DFT results

PET-OMat-S+D3(BJ) (machine-learned potential) predicts that v_In (q = 0) in cubic Sc3InN4 [Pm-3m] (32-atom cell, from the pure elements) has a defect formation energy of 4.57 eV.